Simulation summary

Task: estimate the DFT-PBEsol result for a Ba5P4(001) slab (space group Cmce) (16.7 Å thick film) (remark: doubtful: this method may have relaxed the cell to another structure than the given one).
Answer: ionization potential (IP) 2.1 eV